DFT results

| crystal | space group | method | formation energy per atom [eV per atom] |
|---|---|---|---|
| monoclinic Co3 S5 Se1 | P2$_{1}$ | DFT-r2SCAN | -0.42 |